First-principles data

At the r2SCAN+rVV10 shifted to the HSE06 gap level, tetragonal CsPb₂Cl₅ shows a refractive index n (λ → ∞) of 2.00, an electronic contribution to the dielectric constant of 4.02, a refractive index at 589 nm of 2.07, an optical birefringence (λ → ∞) of 0.065, a birefringence at 589 nm of 0.076 and an Abbe number Vd of 23.
At the DFT (r2SCAN) level, ZrCoAl4 (Pmma) shows a dip position in the reflection spectrum of 490 nm and a reflectivity at the bottom of the spectral dip of 49 %.
At the r2SCAN+U level, NpMo2O6 (P42/mnm) shows a Drude plasma frequency of 1.16 eV, a root-mean-square Fermi velocity of 1.83 ×10⁵ m/s, a product of electrical resistivity ρ and carrier mean free path λ of 73.0 ×10⁻¹⁶ Ω m², a smallest principal plasma frequency of 1.12 eV, a max. plasma freq. of 1.25 eV and a ρλ along the most favorable axis of 53.9 ×10⁻¹⁶ Ω m².
According to DFT (r2SCAN), Sm₄HoN₅ (samarium holmium nitride) (I4) has an electron effective mass in the ab plane of 0.11 m0 and an electron effective mass along c of 1.1 m0.
According to DFT (r2SCAN), TiGeSi (C2/c) has a CIELAB lightness L* of 76, a CIELAB red-green coordinate a* of 2, a yellowness (b*) of 0.00 and a CIELAB chroma C* of 2.
At the DFT (r2SCAN) level, In8GaSn6 (R-3) shows a Fermi-level DOS including spin-orbit effects of 0.40 per eV per atom.
At the DFT (r2SCAN) level, the Nb-Pd-Au compound NbPd₁₂Au₃ (P4/mmm) shows a Fermi-level DOS including spin-orbit effects of 0.85 per eV per atom.
According to DFT (r2SCAN), HgCd₄F₁₀ (mercury cadmium fluoride) (R3̄m) has a number of electrons in occupied 5d states per Hg atom of 9.9, a VBM-referenced center of mass of the occupied Hg 5d partial DOS of -3.23 eV, a number of electrons in occupied 4d states per Cd atom of 10, a VBM-referenced center of mass of the occupied Cd 4d partial DOS of -4.83 eV, a number of electrons in occupied 2p states per F atom of 5.8 and a VBM-referenced center of mass of the occupied F 2p partial DOS of -1.93 eV.
According to r2SCAN shifted to the HSE06 gap, SrAu₂(SO₄)₄ (Fddd) has an a-axis refractive index at 589 nm of 1.89, a refractive index along the b axis at 589 nm of 1.95 and a c-axis refractive index at 589 nm of 1.63.
At the r2SCAN+U+rVV10 level, CsYCoCl6 (C2) shows an E_form of -2.0 eV per atom.
At the r2SCAN+U level, Sr₃Cr₂ZrO₉ (strontium chromium zirconium oxide) (C2) shows an elastic stiffness C46 of -5.7 GPa.
At the DFT (r2SCAN) level, the Hf-Ni-Ru compound Hf₃Ni₂Ru (P4/mmm) shows a dip position in the reflection spectrum of 440 nm and a reflectivity at the bottom of the spectral dip of 40 %.
According to DFT (r2SCAN), Pd8Zn2Se (Immm) has a CIELAB lightness L* of 81, a CIELAB red-green coordinate a* of -1, a yellowness (b*) of 5 and a CIELAB chroma C* of 5.
At the r2SCAN+U level, ZnMn₂O₄ (zinc manganese oxide) (I4₁/a) shows an elastic stiffness C11 of 260 GPa, an elastic stiffness C12 of 111 GPa, an elastic stiffness C13 of 145 GPa, an elastic stiffness C33 of 237 GPa, an elastic stiffness C44 of 85.8 GPa and an elastic stiffness C66 of 28.7 GPa.
According to DFT (r2SCAN), B33 HfNi (Cmcm) has a shear modulus of 34.7 GPa, a Young's modulus of 97.1 GPa, a negative ratio of transverse to axial strain of 0.40, a ρ_calc of 12.3 g cm⁻³, a modulus of hydrostatic compression of 162 GPa and a Ranganathan–Ostoja-Starzewski anisotropy index of 19.
At the r2SCAN+rVV10 level, C₁₀H₁₆N₁₀OS₂ (P1̄) shows a splitting of the top two valence bands of 0.05 eV.